First-principles data

Calculations on rhombohedral ordered Sn0.5Si0.5Sb (No. 160) with DFT-LDA yield an E_f of 0.27 eV/atom.

With DFT (PBE), we obtain for orthorhombic GeHfO4 (No. 65) (uniaxial [001] strain of -2.4%) a lowest zone-centre optic mode frequency (negative when imaginary) of 132.4 cm⁻¹.

Calculations on WMoO5 (Amm2) with PET-OMat-S (machine-learned potential) yield a mean atomic volume of 14.1 Å³ per atom.

With DFT (PBEsol), we obtain for tetragonal CuCaO2 (No. 123) a density of states within about 0.2 eV of the Fermi energy of 0.172 states/eV per atom and an average band velocity magnitude at EF of 6.748 10⁵ m/s.

When GeO2 (quartz type, P3121) is measured, the formation enthalpy is -131.7 kcal/mol. With SevenNet-0 (machine-learned potential), we obtain for β-quartz GeO2 (No. 180) an E_f of -1.61 eV/atom.

Calculations on Al4PAs3 (Pmm2) (-2.4% biaxial strain in the (001) plane, other dimensions held) with PBEsol+D3(BJ) yield a directional harmonic mean hole mass ⟨1/mh*⟩⁻¹ of 0.394 mₑ, an energy relative to the unstrained structure of 14.78 meV/atom and a mean in-plane stress σ∥ (positive = tensile) of -4.747 GPa.

Calculations on sanmartinite (WZnO4) (uniaxial [010] strain of +2%) with PBE0@PBE yield a calculated energy gap of 5.31 eV.

Calculations on monoclinic ordered PtSi0.25Ge0.75 (No. 6) with PW91 yield a density of states within about 0.2 eV of the Fermi energy of 0.243 states/eV per atom.

With PBE+D2, we obtain for rhombohedral AlScO3 (No. 146) (R3-ordered, unlike-pair fraction 50%) (remark: doubtful) an electron effective mass m* of 3.79 mₑ.

With r²SCAN+rVV10, we obtain for trigonal ZrGeSi2O8 (No. 156) a calculated minimum direct band gap of 4.654 eV.

Calculations on trigonal ordered MoS0.25Se1.75 (No. 156) ((0001) in-plane biaxial strain of +2%, no out-of-plane cell relaxation) with rev-vdW-DF2 yield a calculated minimum direct band gap of 0.767 eV.

With r2SCAN meta-GGA, we obtain for orthorhombic Nb2ZrPb3O9 (No. 65) ((001) biaxial strain, ε = +1.6%) a mean atomic volume of 14.0 Å³ per atom.